Computed values

Compound	Symmetry	System	Functional	Remark	Work function [eV]	experiment
Co	Fm-3m	(501)-oriented surface, miscut from (100), without reconstruction	RPBE on rescaled PBEsol geometries	not checked against measurements	4.21	Co (fcc, Fm-3m): work function 5 eV